Computed values

Crystal  Symmetry  System  Method  Remark  Result
monoclinic La4N2Se2S  #12  -  HSE06 + spin-orbit coupling  -  intrinsic thermopower at 900 K -74 μV K⁻¹
rhombohedral PtCdF6  #148  electrons  r2SCAN + spin-orbit coupling  -  thermoelectric power at 900 K and a carrier density of 1e+18 cm⁻³ -822 μV K⁻¹; thermoelectric power at 900 K and a carrier density of 1e+19 cm⁻³ -624 μV K⁻¹; thermoelectric power at 900 K and a carrier density of 1e+20 cm⁻³ -425 μV K⁻¹; thermoelectric power at 900 K and a carrier density of 1e+21 cm⁻³ -228 μV K⁻¹
tetragonal SnBeAg2Se4  #82  holes  r2SCAN + spin-orbit coupling  The undoped crystal's own electrons and holes change the coefficient by 10 μV/K or more up to 10¹⁸ per cm³ at 900 K, and the second set's often at heavier doping and lower temperature too. Those values hang on the gap, and on giving electrons and holes the same relaxation time. r2SCAN usually makes a gap too narrow. HSE06 gives these bands a gap of 1.39 eV  thermoelectric power at 900 K and a carrier density of 1e+18 cm⁻³ 384 μV K⁻¹; thermoelectric power at 900 K and a carrier density of 1e+19 cm⁻³ 546 μV K⁻¹; thermoelectric power at 900 K and a carrier density of 1e+20 cm⁻³ 356 μV K⁻¹; thermoelectric power at 900 K and a carrier density of 1e+21 cm⁻³ 176 μV K⁻¹
CsRb2PdF5  P4/mbm  -  DFT-r2SCAN  without LO-TO splitting  highest-frequency Γ mode without LO–TO splitting 536 cm-1
Sr2MnNbO6  I4/mmm  -  r2SCAN+U  has imaginary modes; without LO-TO splitting  highest-frequency Γ mode without LO–TO splitting 850 cm-1
rhombohedral In4CuSbS8  #160  -  r2SCAN + spin-orbit coupling  The undoped crystal's own electrons and holes change the coefficient by 10 μV/K or more up to 10²⁰ per cm³ at 300 K, up to 10²⁰ at 600 K and up to 10²¹ at 900 K, and the second set's often at heavier doping and lower temperature too. Those values, of which some even have their sign reversed, hang on the gap, and on giving electrons and holes the same relaxation time. r2SCAN usually makes a gap too narrow. HSE06 gives these bands a gap of 0.36 eV  thermoelectric power of the undoped crystal at 300 K with density-of-states scattering -107 μV K⁻¹; thermoelectric power of the undoped crystal at 600 K with density-of-states scattering -91 μV K⁻¹; thermoelectric power of the undoped crystal at 900 K with density-of-states scattering -82 μV K⁻¹
tetragonal SnTiO3  -  -  DFT-r2SCAN  -  effective e_33 along the optimum direction 4.39 C/m2; maximum d_33 over all directions 73.7 pC/N; maximum shear piezoelectric coefficient d 175 pC/N; hydrostatic piezoelectric strain coefficient (magnitude) 28.7 pC/N; maximum longitudinal piezoelectric voltage coefficient 186 mV m/N; (k_t²)_max 34.6 %
cubic Zn23Y6  #225  -  DFT-r2SCAN  -  average on-site force constant of Y 106 N/m; average on-site force constant of Zn 80 N/m